Simulation summary

## BaCaCu2Ga2 [#164]
PBEsol results
volume per atom: 22.3 Å³ per atom